Calculated properties

Task: estimate the DFT (PBEsol) result for the (001) surface of monoclinic HfO2 (P21/c) (10.4 Å film).
Answer: surface energy 1.68 J/m²